wurtzite GaN (space group P63mc), Ge on Ga's site next to Mn on Ga's site, charge +1, spin 2, about C1 symmetry, nucleus: Ga with 4 N at 1.94 to 1.97 Å, 3.18 Å from the atom with the most spin by PBEsol on HSE06 geometries (remark: the isotropic part lacks core polarization) => isotropic ⁶⁹Ga hyperfine coupling a 21.1 MHz, axial ⁶⁹Ga hyperfine coupling b (A∥ = a + 2b) 1.51 MHz
monoclinic Ga<sub>2</sub>O<sub>3</sub>, complex formed by iron at the gallium position and magnesium at the gallium position, charge -1, spin 5/2, on the Ga site with 6 O at a mean 2.00 Å and the Ga site with 6 O at a mean 2.00 Å, about C1 symmetry, nucleus: Ga with 4 O at 1.81 to 1.87 Å, 3.26 Å from the atom with the most spin by DD-PBE0 on HSE06 geometries (remark: the isotropic part lacks core polarization) => isotropic ⁶⁹Ga hyperfine coupling a 9.54 MHz, axial ⁶⁹Ga hyperfine coupling b (A∥ = a + 2b) 1.02 MHz
GaAs, complex formed by boron at the gallium position and a missing arsenic atom, charge 0, spin 1/2, about Cs symmetry, nucleus: Ga with 4 As at 2.45 to 2.47 Å, 3.63 Å from the atom with the most spin, mean of 3 alike by DFT-HSE06 (remark: this charge is never the stable one; the isotropic part lacks core polarization) => isotropic ⁶⁹Ga hyperfine coupling a 324 MHz, axial ⁶⁹Ga hyperfine coupling b (A∥ = a + 2b) 8.13 MHz
monoclinic InGaZnO<sub>4</sub> (space group P2/m, no. 10), complex formed by lithium at the zinc position and lithium at the zinc position, Ga and Zn ordered in rows, charge -1, spin 1/2, about Cs symmetry, nucleus: Ga with 4 O at 1.84 to 1.86 Å, 2.64 Å from the atom with the most spin by PBEsol on HSE06 geometries (remark: the isotropic part lacks core polarization) => isotropic ⁶⁹Ga hyperfine coupling a -27.2 MHz, axial ⁶⁹Ga hyperfine coupling b (A∥ = a + 2b) -0.09 MHz
4H-SiC, complex formed by gallium at the silicon position and magnesium at the silicon position, 4H polytype, charge 0, spin 3/2, on the hexagonal site of Si and the quasi-cubic site of Si, about Cs symmetry, nucleus: Ga with 4 C at 1.99 Å, part of the defect, 1.99 Å from the atom with the most spin by DFT-HSE06 (remark: the isotropic part lacks core polarization) => isotropic ⁶⁹Ga hyperfine coupling a -32.9 MHz, axial ⁶⁹Ga hyperfine coupling b (A∥ = a + 2b) 2.79 MHz
theta-Al2O3 (space group C2/m), Ga on Al's site next to Hf on Al's site, charge 0, spin 1/2, on the Al site with 4 O at a mean 1.77 Å and the Al site with 6 O at a mean 1.93 Å, about C1 symmetry, nucleus: Ga with 4 O at 1.86 to 1.87 Å, part of the defect, 2.93 Å from the atom with the most spin by r²SCAN on HSE06 geometries (remark: this charge is never the stable one; the isotropic part lacks core polarization; in a test radical the isotropic part was over 25% off the all-electron value) => isotropic ⁶⁹Ga hyperfine coupling a 659 MHz, axial ⁶⁹Ga hyperfine coupling b (A∥ = a + 2b) 28.9 MHz
rutile GeO<sub>2</sub>, complex formed by aluminum at the germanium position and gallium at the germanium position, charge 0, spin 1, about Cs symmetry, nucleus: Ga with 6 O at 1.87 to 2.06 Å, part of the defect, 2.06 Å from the atom with the most spin by DFT-HSE06 (remark: the isotropic part lacks core polarization) => isotropic ⁶⁹Ga hyperfine coupling a -36.5 MHz, axial ⁶⁹Ga hyperfine coupling b (A∥ = a + 2b) -0.78 MHz
zinc-blende InP (space group F-43m), Ga on P's site, charge -1, spin 1/2, about C1 symmetry, nucleus: Ga with 4 In at 2.52 to 2.68 Å, part of the defect and with the most spin by DD-PBE0 on HSE06 geometries (remark: the isotropic part lacks core polarization) => isotropic ⁶⁹Ga hyperfine coupling a -46.6 MHz, axial ⁶⁹Ga hyperfine coupling b (A∥ = a + 2b) 80.0 MHz
GaP, tantalum at the gallium position, charge 0, spin 1, about Td symmetry, nucleus: Ga with 4 P at 2.36 Å, 7.72 Å from the atom with the most spin, mean of 12 alike by r²SCAN on HSE06 geometries (remark: the isotropic part lacks core polarization; in a test radical the isotropic part was over 25% off the all-electron value) => isotropic ⁶⁹Ga hyperfine coupling a 3.63 MHz, axial ⁶⁹Ga hyperfine coupling b (A∥ = a + 2b) 0.19 MHz